PBE+D3(BJ) predicts that Re2V2S7Se in Pm has an average Re-site bond length (6 nearest neighbors) of 2.436 Å.